Simulation summary

When a surface Al atom (bonded to 3 O, and to Cl of the adsorbate; 0.4 Å above the adsorbate-free surface's top heavy atom; one of 2 alike) beside the adsorbed product of the step HfCl3* → HfCl2* + Cl* (earlier: HfCl4 dissociates at its bond to Cl) on bare α-Al2O3 (0001) substrate (coverage 0.73 per nm²) is calculated with PBEsol ΔSCF on r2SCAN+rVV10 geometries (remark: its lab check passed, but had no case like this; its calibration, in a metal, may not carry over; the product may have lower forms), the Al 2p3/2 core ionization energy (relative to the vacuum level of the surface with no adsorbate, calibrated using one experimental peak) is 78.96 eV.
We ran PBEsol ΔSCF on r2SCAN+rVV10 geometries on a surface Al atom (bonded to 3 N, and to O of the adsorbate; 0.1 Å below the adsorbate-free surface's top heavy atom) beside intact adsorbed EtOH on AlN(10-10) (clean surface) (coverage 1.08 per nm²) (remark: its lab check passed, but had no case like this; its calibration, in a metal, may not carry over; at best metastable, as a reacted form is lower) and found that its Al 2p3/2 core ionization energy (relative to the vacuum level of the surface with no adsorbate, calibrated using one experimental peak) is 78.08 eV.
When a surface Al atom (bonded to 6 Ni and 4 Al, and to N of the adsorbate; 0.1 Å above the adsorbate-free surface's top heavy atom) beside intact adsorbed NO on bare NiAl(110) (coverage 1.08 per nm²) is calculated with RPBE ΔSCF on r2SCAN+rVV10 geometries (remark: its lab check passed, but had no case like this; its calibration, in a metal, may not carry over), the Al 2p3/2 binding energy (referenced to the Fermi level, calibrated to one measured line) is 72.96 eV.
We ran r2SCAN ΔSCF on r2SCAN+rVV10 geometries on a surface Al atom (bonded to 6 Ru and 3 Al, and to 2 C of the adsorbate; 0.3 Å below the adsorbate-free surface's top heavy atom) beside reacted thiophene (rearranged) on RuAl(110) (clean surface) (coverage 1.00 per nm²) (remark: its lab check passed, but had no case like this; its calibration, in a metal, may not carry over; other products may be lower) and found that its Al 2p3/2 binding energy (referenced to the Fermi level, calibrated to one measured line) is 71.99 eV.